Simulation summary

Formula & Symmetry & Functional & Result \\
\hline
La2Au4Ga3Sb & P-4m2 & r2SCAN meta-GGA & ρλ product along the least favorable axis 29.8 ×10⁻¹⁶ Ω m² \\
orthorhombic Mn$_3$Sn & Pmmn, No. 59 & r2SCAN meta-GGA & ρλ product along the least favorable axis 28.1 ×10⁻¹⁶ Ω m²; degree of spin polarization of the current -37 % \\
orthorhombic Ba$_3$In$_3$Sn$_8$ & Immm, No. 71 & r2SCAN meta-GGA & ρλ product along the least favorable axis 38.1 ×10⁻¹⁶ Ω m² \\
YPdSb & P63mc & r2SCAN meta-GGA & ρλ product along the least favorable axis 210 ×10⁻¹⁶ Ω m² \\
HfMnAs & Pnma & r2SCAN meta-GGA & ρλ product along the least favorable axis 22.0 ×10⁻¹⁶ Ω m² \\
Ir4Zn & I4/m & r2SCAN meta-GGA & ρλ product along the least favorable axis 17.8 ×10⁻¹⁶ Ω m² \\
rhombohedral BaSrPdAl & R3m, No. 160 & r2SCAN+rVV10 & ρλ product along the least favorable axis 46.9 ×10⁻¹⁶ Ω m²; degree of spin polarization of the current -35 % \\
MgPdPtZn & I-4m2 & r2SCAN meta-GGA & ρλ product along the least favorable axis 16.6 ×10⁻¹⁶ Ω m² \\
orthorhombic Cs$_2$CrSe$_3$ & Cmcm, No. 63 & r2SCAN+rVV10 & ρλ product along the least favorable axis 328 ×10⁻¹⁶ Ω m²; degree of spin polarization of the current 100 % \\
orthorhombic Y$_6$Ag$_5$ & Immm, No. 71 & r2SCAN meta-GGA & ρλ product along the least favorable axis 33.9 ×10⁻¹⁶ Ω m² \\
Ba3Ga2Al4 & C2/m & r2SCAN meta-GGA & ρλ product along the least favorable axis 54.9 ×10⁻¹⁶ Ω m² \\
orthorhombic Fe$_2$Rh$_3$Pd$_3$ & Pmmm, No. 47 & r2SCAN meta-GGA & ρλ product along the least favorable axis 10.6 ×10⁻¹⁶ Ω m²; degree of spin polarization of the current 33 % \\
tetragonal Sc$_4$RuPd & P4/mmm, No. 123 & r2SCAN meta-GGA & ρλ product along the least favorable axis 60.6 ×10⁻¹⁶ Ω m² \\
hexagonal YPd$_4$Ga$_6$ & P$\bar{6}$m2, No. 187 & r2SCAN meta-GGA & ρλ product along the least favorable axis 18.2 ×10⁻¹⁶ Ω m² \\
hexagonal MnAu$_5$ & P$\bar{6}$2m, No. 189 & r2SCAN meta-GGA & ρλ product along the least favorable axis 14.1 ×10⁻¹⁶ Ω m² \\
Ru2RhPt6 & C2/m & r2SCAN meta-GGA & ρλ product along the least favorable axis 7.62 ×10⁻¹⁶ Ω m² \\
FeNi2 & C2/m & r2SCAN meta-GGA & ρλ product along the least favorable axis 10.4 ×10⁻¹⁶ Ω m²; degree of spin polarization of the current 75 % \\
tetragonal V$_2$Ni$_6$Cu & P4$_2$/mnm, No. 136 & r2SCAN meta-GGA & ρλ product along the least favorable axis 17.7 ×10⁻¹⁶ Ω m² \\
orthorhombic V$_4$WAl & Cmmm, No. 65 & r2SCAN meta-GGA & ρλ product along the least favorable axis 19.3 ×10⁻¹⁶ Ω m² \\
monoclinic Pd$_4$B & C2/c, No. 15 & r2SCAN meta-GGA & ρλ product along the least favorable axis 14.7 ×10⁻¹⁶ Ω m² \\
hexagonal SrZnSn & P6$_3$/mmc, No. 194 & r2SCAN meta-GGA & ρλ product along the least favorable axis 205 ×10⁻¹⁶ Ω m² \\
tetragonal CaRhIrAl$_2$ & P4/nmm, No. 129 & r2SCAN meta-GGA & ρλ product along the least favorable axis 31.7 ×10⁻¹⁶ Ω m² \\
tetragonal Ti$_3$WCo$_2$ & P4/mmm, No. 123 & r2SCAN meta-GGA & ρλ product along the least favorable axis 15.1 ×10⁻¹⁶ Ω m²; degree of spin polarization of the current 10 % \\
Fe4Pt5Zn & P4/mmm & r2SCAN meta-GGA & ρλ product along the least favorable axis 12.6 ×10⁻¹⁶ Ω m²; degree of spin polarization of the current 43 % \\
orthorhombic PdAu$_5$Zn$_6$ & Immm, No. 71 & r2SCAN meta-GGA & ρλ product along the least favorable axis 10.2 ×10⁻¹⁶ Ω m² \\
triclinic Cu$_3$AuZn$_3$ & P$\bar{1}$, No. 2 & r2SCAN meta-GGA & ρλ product along the least favorable axis 12.2 ×10⁻¹⁶ Ω m² \\
tetragonal YMg$_2$Pd$_3$ & P4/mmm, No. 123 & r2SCAN meta-GGA & ρλ product along the least favorable axis 11.6 ×10⁻¹⁶ Ω m² \\
hexagonal BaCaGa$_2$Si$_2$ & P6$_3$/mmc, No. 194 & r2SCAN meta-GGA & ρλ product along the least favorable axis 30.0 ×10⁻¹⁶ Ω m² \\
monoclinic NbNi$_2$Pt$_2$ & C2/c, No. 15 & r2SCAN meta-GGA & ρλ product along the least favorable axis 19.3 ×10⁻¹⁶ Ω m² \\
tetragonal La$_2$Pd$_4$ZnAs$_3$ & P$\bar{4}$m2, No. 115 & r2SCAN meta-GGA & ρλ product along the least favorable axis 33.3 ×10⁻¹⁶ Ω m² \\
YCuGa5 & P4/mmm & r2SCAN meta-GGA & ρλ product along the least favorable axis 12.9 ×10⁻¹⁶ Ω m² \\
monoclinic La$_6$Bi$_2$Te$_3$Se & C2/m, No. 12 & r2SCAN+rVV10 & ρλ product along the least favorable axis 42.1 ×10⁻¹⁶ Ω m² \\